DFT results

DFT-r2SCAN gives Al2Au7Sn2 (P-1, no. 2) a 24 component of the elastic stiffness tensor in Voigt notation of 10.1 GPa, a 25 component of the elastic stiffness tensor in Voigt notation of 6.4 GPa, a 26 component of the elastic stiffness tensor in Voigt notation of 1.8 GPa, a 34 component of the elastic stiffness tensor in Voigt notation of 10.7 GPa, a 35 component of the elastic stiffness tensor in Voigt notation of 7.3 GPa and a 36 component of the elastic stiffness tensor in Voigt notation of -6.5 GPa. DFT-r2SCAN gives sodium niobium oxide (Pmn21, no. 31) an energy offset between the first and second valence bands of 0.00 eV.